CaCl2(010) [Pnnm] on a SiB3(100) [Imma] substrate, coincidence cell 2 | r²SCAN+rVV10 with HSE06 band edges | VBM of CaCl2 relative to SiB3 -2.43 eV | CBM of CaCl2 relative to SiB3 2.42 eV
Fm-3m NaCl(100) on Ibam SiS2(010), fit 3 | r²SCAN+rVV10 with HSE06 band edges | VBM of NaCl relative to SiS2 -0.609 eV | CBM of NaCl relative to SiS2 2.20 eV
TiO2(100) [P42/mnm] on a BaGeO3(001) [P212121] substrate | r²SCAN+rVV10 with HSE06 band edges | VBM of TiO2 relative to BaGeO3 1.47 eV | CBM of TiO2 relative to BaGeO3 -0.657 eV
TiO2(101) [I41/amd] on a MoO3(100) [Pnma] substrate, coincidence cell 2 | r²SCAN+rVV10 with HSE06 band edges | VBM of TiO2 relative to MoO3 1.66 eV | CBM of TiO2 relative to MoO3 2.05 eV
Y2MoO6(010) [C2/c] on a La2Si2O7(011) [P21/c] substrate | r²SCAN+rVV10 with HSE06 band edges | VBM of Y2MoO6 relative to La2Si2O7 0.325 eV | CBM of Y2MoO6 relative to La2Si2O7 -3.29 eV
CdS(10-10) [P63mc] on a CaCd2Sb2(0001) [P-3m1] substrate | r²SCAN+rVV10 with HSE06 band edges | VBM of CdS relative to CaCd2Sb2 -1.65 eV | CBM of CdS relative to CaCd2Sb2 -0.0383 eV
Si3N4(10-10) [P31c] on a CuAlS2(101) [I-42d] substrate | r²SCAN+rVV10 with HSE06 band edges | VBM of Si3N4 relative to CuAlS2 -0.329 eV | CBM of Si3N4 relative to CuAlS2 2.68 eV
AlP(110) [F-43m] on a BeS(110) [F-43m] substrate | r²SCAN+rVV10 with HSE06 band edges | VBM of AlP relative to BeS 1.10 eV | CBM of AlP relative to BeS -0.712 eV
Ga2O3(0001) [R-3c] on a Ga4GeO8(20-1) [C2/m] substrate | r²SCAN+rVV10 with HSE06 band edges | VBM of Ga2O3 relative to Ga4GeO8 2.74 eV | CBM of Ga2O3 relative to Ga4GeO8 3.13 eV
CuInS2(110) [I-42d] on a K2Se(110) [Fm-3m] substrate | r²SCAN+rVV10 with HSE06 band edges | VBM of CuInS2 relative to K2Se 1.10 eV | CBM of CuInS2 relative to K2Se -0.676 eV
WO3(001) [P4/nmm] on an Y2Ti2O7(100) [Fd-3m] substrate | r²SCAN+rVV10 with HSE06 band edges | VBM of WO3 relative to Y2Ti2O7 -1.19 eV | CBM of WO3 relative to Y2Ti2O7 -4.02 eV
SiO2(101) [P41212] on a TiS2(0001) [P-3m1] substrate | r²SCAN+rVV10 with HSE06 band edges | VBM of SiO2 relative to TiS2 -3.96 eV | CBM of SiO2 relative to TiS2 2.98 eV
Cmc21 BaZnF4(010) on Imma Zn2SnO4(010) [spinel (110)] | r²SCAN+rVV10 with HSE06 band edges | VBM of BaZnF4 relative to Zn2SnO4 -3.39 eV | CBM of BaZnF4 relative to Zn2SnO4 0.963 eV
NaBr(100) [Fm-3m] on a ScNiSb(110) [F-43m] substrate | r²SCAN+rVV10 with HSE06 band edges | VBM of NaBr relative to ScNiSb -4.89 eV | CBM of NaBr relative to ScNiSb 0.0835 eV
NaBr(100) [Fm-3m] on a CaAgP(10-10) [P-62m] substrate | r²SCAN+rVV10 with HSE06 band edges | VBM of NaBr relative to CaAgP -4.33 eV | CBM of NaBr relative to CaAgP 0.862 eV
P3121 GeO2(10-10) on P-3m1 Ba5Nb4O15(0001) | r²SCAN+rVV10 with HSE06 band edges | VBM of GeO2 relative to Ba5Nb4O15 -1.62 eV | CBM of GeO2 relative to Ba5Nb4O15 -0.288 eV
SiO2(10-10) [P3221] on a TeO3(01-12) [R-3c] substrate | r²SCAN+rVV10 with HSE06 band edges | VBM of SiO2 relative to TeO3 0.122 eV | CBM of SiO2 relative to TeO3 4.84 eV
NaF(100) [Fm-3m] on a Te2SO7(010) [Pmn21] substrate | r²SCAN+rVV10 with HSE06 band edges | VBM of NaF relative to Te2SO7 0.730 eV | CBM of NaF relative to Te2SO7 4.74 eV
ZnCl2(010) [Pna21] on a PbSe(100) [Fm-3m] substrate | r²SCAN+rVV10 with HSE06 band edges | VBM of ZnCl2 relative to PbSe -2.72 eV | CBM of ZnCl2 relative to PbSe 2.54 eV
SrWO4(101) [I41/a] on a LaNbO4(110) [C2/c] substrate | r²SCAN+rVV10 with HSE06 band edges | VBM of SrWO4 relative to LaNbO4 -0.416 eV | CBM of SrWO4 relative to LaNbO4 0.272 eV
P42/mnm SnO2(110) on Pm-3m CsPbF3(110), fit 2 | r²SCAN+rVV10 with HSE06 band edges | VBM of SnO2 relative to CsPbF3 -2.43 eV | CBM of SnO2 relative to CsPbF3 -2.34 eV
GaAs(110) [F-43m] on a RbLaO2(10-14) [R-3m] substrate | r²SCAN+rVV10 with HSE06 band edges | VBM of GaAs relative to RbLaO2 1.41 eV | CBM of GaAs relative to RbLaO2 -2.03 eV
CuI(110) [F-43m] on a RuP2(101) [Pnnm] substrate, coincidence cell 2 | r²SCAN+rVV10 with HSE06 band edges | VBM of CuI relative to RuP2 -0.326 eV | CBM of CuI relative to RuP2 1.18 eV
LiF(100) [Fm-3m] on a Sr2Ta2O7(010) [Cmcm] substrate | r²SCAN+rVV10 with HSE06 band edges | VBM of LiF relative to Sr2Ta2O7 -2.31 eV | CBM of LiF relative to Sr2Ta2O7 5.18 eV
TiO2(112) [I41/amd] on a HfZrO4(001) [P-1] [baddeleyite (001)] substrate | r²SCAN+rVV10 with HSE06 band edges | VBM of TiO2 relative to HfZrO4 0.0308 eV | CBM of TiO2 relative to HfZrO4 -1.74 eV
Al2O3(01-12) [R-3c] on a GeO2(10-11) [P3121] substrate | r²SCAN+rVV10 with HSE06 band edges | VBM of Al2O3 relative to GeO2 0.602 eV | CBM of Al2O3 relative to GeO2 3.37 eV
LiF(100) [Fm-3m] on a Li2O(111) [Fm-3m] substrate | r²SCAN+rVV10 with HSE06 band edges | VBM of LiF relative to Li2O -4.07 eV | CBM of LiF relative to Li2O 1.11 eV
Pnma SrHfO3(010) on C2/m Al2O3(100) | r²SCAN+rVV10 with HSE06 band edges | VBM of SrHfO3 relative to Al2O3 -0.0447 eV | CBM of SrHfO3 relative to Al2O3 -0.940 eV
NaF(100) [Fm-3m] on a MgV2O6(001) [C2/m] substrate, coincidence cell 2 | r²SCAN+rVV10 with HSE06 band edges | VBM of NaF relative to MgV2O6 -1.54 eV | CBM of NaF relative to MgV2O6 3.31 eV
PbF2(110) [Fm-3m] on an As2Se3(010) [P21/c] substrate | r²SCAN+rVV10 with HSE06 band edges | VBM of PbF2 relative to As2Se3 -1.62 eV | CBM of PbF2 relative to As2Se3 1.85 eV
Bi4Si3O12(110) [I-43d] on a BeS(110) [F-43m] substrate | r²SCAN+rVV10 with HSE06 band edges | VBM of Bi4Si3O12 relative to BeS -0.910 eV | CBM of Bi4Si3O12 relative to BeS -0.154 eV
ZnS(100) [F-43m] on a MgSc2S4(100) [Fd-3m] substrate, coincidence cell 2 | r²SCAN+rVV10 with HSE06 band edges | VBM of ZnS relative to MgSc2S4 -0.218 eV | CBM of ZnS relative to MgSc2S4 0.578 eV